Simulation summary

Ca5Ni6Ge6 in Im-3m by r2SCAN -> absorption of a small sphere in water (400 to 700 nm) 21 μm²/μm³, absorption of a small sphere in water (700 to 1350 nm) 8.3 μm²/μm³
Sr4NiRh3O12 in Im-3m, #229 by r²SCAN+U -> absorption of a small sphere in water (400 to 700 nm) 30 μm²/μm³, absorption of a small sphere in water (700 to 1350 nm) 12 μm²/μm³
La2Rh3SnGe4 in P-4m2 by r2SCAN -> absorption of a small sphere in water (400 to 700 nm) 17 μm²/μm³, absorption of a small sphere in water (700 to 1350 nm) 6.6 μm²/μm³
CaAgSn2 in I4/mmm, #139 by r2SCAN -> absorption of a small sphere in water (400 to 700 nm) 13 μm²/μm³, absorption of a small sphere in water (700 to 1350 nm) 2.4 μm²/μm³
CaCu4Sn2 in I4/mcm by r2SCAN -> absorption of a small sphere in water (400 to 700 nm) 14 μm²/μm³, absorption of a small sphere in water (700 to 1350 nm) 7.4 μm²/μm³
CaCu9Ge4 in I4/mcm, #140 by r2SCAN -> absorption of a small sphere in water (400 to 700 nm) 15 μm²/μm³, absorption of a small sphere in water (700 to 1350 nm) 3.3 μm²/μm³
SrPd2Al9 in I4_1/amd, #141 by r2SCAN -> absorption of a small sphere in water (400 to 700 nm) 11 μm²/μm³, absorption of a small sphere in water (700 to 1350 nm) 2.7 μm²/μm³
Ba2Pt4Ga3Ge in P-4m2, #115 by r2SCAN -> absorption of a small sphere in water (400 to 700 nm) 26 μm²/μm³, absorption of a small sphere in water (700 to 1350 nm) 5.0 μm²/μm³
MgAu12Al6 in R-3, #148 by r2SCAN -> absorption of a small sphere in water (400 to 700 nm) 16 μm²/μm³, absorption of a small sphere in water (700 to 1350 nm) 3.1 μm²/μm³
LaGeSi in Imma, #74 by r2SCAN -> absorption of a small sphere in water (400 to 700 nm) 17 μm²/μm³, absorption of a small sphere in water (700 to 1350 nm) 5.0 μm²/μm³
Y5Sn3Ge in P6_3/mcm, #193 by r2SCAN -> absorption of a small sphere in water (400 to 700 nm) 17 μm²/μm³, absorption of a small sphere in water (700 to 1350 nm) 6.2 μm²/μm³
ScHfPt2 in Cmcm, #63 by r2SCAN -> absorption of a small sphere in water (400 to 700 nm) 22 μm²/μm³, absorption of a small sphere in water (700 to 1350 nm) 4.5 μm²/μm³
CaPd2In5 in Immm, #71 by r2SCAN -> absorption of a small sphere in water (400 to 700 nm) 17 μm²/μm³, absorption of a small sphere in water (700 to 1350 nm) 3.6 μm²/μm³
RhCu2Zn6 in C2/m, #12 by r2SCAN -> absorption of a small sphere in water (400 to 700 nm) 15 μm²/μm³, absorption of a small sphere in water (700 to 1350 nm) 3.9 μm²/μm³
AgInGaBi in F-43m, #216 by r2SCAN -> absorption of a small sphere in water (400 to 700 nm) 5.3 μm²/μm³, absorption of a small sphere in water (700 to 1350 nm) 1.6 μm²/μm³
Ca2ZnIn in P4/mmm, #123 by r2SCAN -> absorption of a small sphere in water (400 to 700 nm) 26 μm²/μm³, absorption of a small sphere in water (700 to 1350 nm) 6.7 μm²/μm³
Mg2Pd6BAs in P-1 by r2SCAN -> absorption of a small sphere in water (400 to 700 nm) 19 μm²/μm³, absorption of a small sphere in water (700 to 1350 nm) 5.7 μm²/μm³
CaSc3Al8 in P3m1, #156 by r2SCAN -> absorption of a small sphere in water (400 to 700 nm) 13 μm²/μm³, absorption of a small sphere in water (700 to 1350 nm) 5.2 μm²/μm³
Y2W2C3 in C2/m, #12 by r2SCAN -> absorption of a small sphere in water (400 to 700 nm) 19 μm²/μm³, absorption of a small sphere in water (700 to 1350 nm) 5.9 μm²/μm³
Mg5Pd6Al in Immm, #71 by r2SCAN -> absorption of a small sphere in water (400 to 700 nm) 36 μm²/μm³, absorption of a small sphere in water (700 to 1350 nm) 2.4 μm²/μm³
AuSb4Te7 in P-3m1, #164 by r²SCAN+rVV10 -> absorption of a small sphere in water (400 to 700 nm) 7.1 μm²/μm³, absorption of a small sphere in water (700 to 1350 nm) 2.1 μm²/μm³
Hf3S in Cmcm, #63 by r2SCAN -> absorption of a small sphere in water (400 to 700 nm) 13 μm²/μm³, absorption of a small sphere in water (700 to 1350 nm) 4.5 μm²/μm³
TiNbSi2Sb2 in P4mm, #99 by r2SCAN -> absorption of a small sphere in water (400 to 700 nm) 7.0 μm²/μm³, absorption of a small sphere in water (700 to 1350 nm) 3.7 μm²/μm³
Sr2Pd6As in C2/m, #12 by r2SCAN -> absorption of a small sphere in water (400 to 700 nm) 21 μm²/μm³, absorption of a small sphere in water (700 to 1350 nm) 6.8 μm²/μm³
PdGaSn in F-43m by r2SCAN -> absorption of a small sphere in water (400 to 700 nm) 11 μm²/μm³, absorption of a small sphere in water (700 to 1350 nm) 5.8 μm²/μm³
TmZn3 in Pnma, #62 by r2SCAN -> absorption of a small sphere in water (400 to 700 nm) 14 μm²/μm³, absorption of a small sphere in water (700 to 1350 nm) 4.6 μm²/μm³
Ti2AlN in R3m, #160 by r2SCAN -> absorption of a small sphere in water (400 to 700 nm) 14 μm²/μm³, absorption of a small sphere in water (700 to 1350 nm) 5.4 μm²/μm³
Mn6GeSi in P4/mmm by r2SCAN -> absorption of a small sphere in water (400 to 700 nm) 14 μm²/μm³, absorption of a small sphere in water (700 to 1350 nm) 4.4 μm²/μm³
In6SnBi in P4/mmm, #123 by r2SCAN -> absorption of a small sphere in water (400 to 700 nm) 5.6 μm²/μm³, absorption of a small sphere in water (700 to 1350 nm) 1.6 μm²/μm³
GdB6 in Pm-3m by r2SCAN -> absorption of a small sphere in water (400 to 700 nm) 19 μm²/μm³, absorption of a small sphere in water (700 to 1350 nm) 14 μm²/μm³
La6Ag2Au in P-3m1, #164 by r2SCAN -> absorption of a small sphere in water (400 to 700 nm) 22 μm²/μm³, absorption of a small sphere in water (700 to 1350 nm) 4.7 μm²/μm³
LiPd4HgP in P4/mmm, #123 by r2SCAN -> absorption of a small sphere in water (400 to 700 nm) 19 μm²/μm³, absorption of a small sphere in water (700 to 1350 nm) 5.5 μm²/μm³